DFT results

With r2SCAN+rVV10, we obtain for the reaction Si-C + HF → Si-F + H-C of one molecule with one Si-C bond in a-SiC:H (42 at.% H, Si40C44H60) (one site picked for a low TS, d(Si–C) = 1.9 Å, CN(attacked Si) = 4 C, CN(leaving C) = 4 Si, ∠Si–C–Si = 86°, 121°, 122° to the bond) (remark: not checked against measurements; the glass is a bond-switching model) an encounter complex energy relative to the infinitely separated molecule and glass of -0.43 eV.
Calculations on the reaction Si-O + HCl → Si-Cl + H-O of one molecule with one Si-O bond in OSG network (SiCOH) of composition Si27C18O45H54 with 1.5 silicon atoms per CH3 group (one typical bond, r = 1.62 Å, θ(Si–O–Si) = 139°, nearest neighbors of attacked Si: 4 O, of leaving O: 2 Si) with r2SCAN+rVV10 (remark: not checked against measurements; the glass is a bond-switching model) yield an encounter complex energy relative to the infinitely separated molecule and glass of -0.40 eV.
With rev-vdW-DF2 on r2SCAN+rVV10 geometries, we obtain for the reaction Si-CH3 + CH3OH → Si-OCH3 + CH4 of one molecule with one Si-CH3 bond in hydrogenated amorphous silicon carbonitride (a-SiCN:H, 39 at.% H, Si36N22C28H54 cell) (scission of a representative 1.87 Å bond, with 1 N and 3 C around the attacked silicon and 3 H and 1 Si around the leaving carbon, whose other bonds lie 111°, 111° and 112° from it) (remark: not checked against measurements; the glass is a bond-switching model) an encounter complex energy relative to the infinitely separated molecule and glass of -0.54 eV.
With r2SCAN on r2SCAN+rVV10 geometries, we obtain for the reaction Si-N + H2 → Si-H + H-N of one molecule with one Si-N bond in a-SiOCN containing 11 at.% H (Si40O40N18C10H14 cell) (at one 1.74 Å bond picked for a low transition state, with the attacked Si bonded to 1 O, 1 N and 2 C, and the leaving N to 1 H and 2 Si at angles of 113° and 121° to the bond) (remark: not checked against measurements; the glass is a bond-switching model) an encounter complex energy relative to the infinitely separated molecule and glass of -0.04 eV.
Calculations on the reaction Si-O + NH3 → Si-NH2 + H-O of one molecule with one Si-O bond in non-crystalline SiO2 of normal mass density from a bond-switching simulation (one typical bond, r = 1.62 Å, θ(Si–O–Si) = 157°, nearest neighbors of attacked Si: 4 O, of leaving O: 2 Si) with rev-vdW-DF2 on r2SCAN+rVV10 geometries (remark: not checked against measurements; the glass is a bond-switching model) yield an encounter complex energy relative to the infinitely separated molecule and glass of -0.11 eV.
Calculations on the reaction P=O + NH3 → P(NH2)-OH of one molecule with one P=O bond in borophosphosilicate glass (BPSG) with 3 B and 2 P atoms per 14 Si atoms (Si28B6P4O75 cell) (at one 1.45 Å bond picked for a low transition state, with the attacked P bonded to O at 1.45, O at 1.56, O at 1.57 and O at 1.58 Å, and the double bond's O to P at 1.45 Å, the 2nd of 2 such) with rev-vdW-DF2 on r2SCAN+rVV10 geometries (remark: not checked against measurements; the glass is a bond-switching model) yield an encounter complex energy relative to the infinitely separated molecule and glass of -0.33 eV.
Calculations on the reaction Nb-O + H2O → Nb-OH + H-O of one molecule with one Nb-O bond in amorphous Nb2O5 (at one 1.91 Å bond picked as typical, with the attacked Nb bonded to 5 O, and the leaving O to 2 Nb at an angle of 151° to the bond) with r2SCAN+rVV10 (remark: not checked against measurements; a learned potential made the glass; other bonds change too; the search is unsure in glasses with a metal) yield an encounter complex energy relative to the infinitely separated molecule and glass of -1.07 eV.
With r2SCAN+rVV10, we obtain for the reaction Si-O + H2O → Si-OH + H-O of one molecule with one Si-O bond in CaMgSi2O6 (amorphous) (at a 1.68 Å scissile bond chosen as representative, where the attacked silicon has 4 O ligands and the leaving oxygen binds 2 Si and 1 Ca at 89° and 124° to the bond) (remark: not checked against measurements; a learned potential made the glass; other bonds change too; the search is unsure in glasses with a metal; includes a lasting rearrangement of the glass) an encounter complex energy relative to the infinitely separated molecule and glass of 0.39 eV.
Calculations on the reaction B-C + H2 → B-H + H-C of one molecule with one B-C bond in a-SiBCN containing 8 at.% H (Si28B24N54C8H10 cell) (r(B–C) = 1.72 Å, one bond selected for low E_TS, attacked B CN = 1 (N) + 2 (C), leaving C CN = 4 (B), θ(B–C–B) = 87°/109°/119° to this bond) with rev-vdW-DF2 on r2SCAN+rVV10 geometries (remark: not checked against measurements; the glass is a bond-switching model; this glass's gap and easiest reactions may be those of defects) yield an encounter complex energy relative to the infinitely separated molecule and glass of -0.18 eV.
With rev-vdW-DF2 on r2SCAN+rVV10 geometries, we obtain for the reaction Al-O + NH3 → Al-NH2 + H-O of one molecule with one Al-O bond in Al2O3 (amorphous) (for cleavage of one 1.83 Å bond selected for a low transition-state energy, where the attacked Al has 5 O neighbors and the departing O has 3 Al neighbors, with angles of 118° and 148° to the bond at that O) (remark: not checked against measurements; a learned potential made the glass; other bonds change too; the search is unsure in glasses with a metal; includes a lasting rearrangement of the glass) an encounter complex energy relative to the infinitely separated molecule and glass of -0.29 eV.
With r2SCAN on r2SCAN+rVV10 geometries, we obtain for the reaction Si-O + HF → Si-F + H-O of one molecule with one Si-O bond in amorphous Si2N2O (at one 1.64 Å bond picked as typical, with the attacked Si bonded to 1 O and 3 N, and the leaving O to 2 Si at an angle of 122° to the bond) (remark: not checked against measurements; a learned potential made the glass) an encounter complex energy relative to the infinitely separated molecule and glass of 0.13 eV.
Calculations on the reaction Si-C + H2 → Si-H + H-C of one molecule with one Si-C bond in organosilicate glass (SiCOH) with CH2 as a quarter of its bridges (modelled as Si32C16O48H32) (at one 1.87 Å bond picked for a low product, with the attacked Si bonded to 2 O and 2 C, and the leaving C to 2 H and 2 Si at angles of 107°, 111° and 116° to the bond) with r2SCAN on r2SCAN+rVV10 geometries (remark: not checked against measurements; the glass is a bond-switching model) yield an encounter complex energy relative to the infinitely separated molecule and glass of -0.04 eV.